DFT results

- reaction TiI4(g) + 4 SiH3N(CH3)2(g) → TiSi2(s) + 4 CH3NCH2(g) + 2 SiI2(g) + 8 H2(g), per TiI4 consumed: rev-vdW-DF2 (remark: this method missed its lab check, putting depositions too far uphill) electronic reaction energy 8.17 eV, reaction free energy with each gas at 1 bar (200 °C) 1.70 eV, reaction free energy with each gas at 1 bar (300 °C) 0.56 eV, reaction free energy with each gas at 1 bar (400 °C) -0.59 eV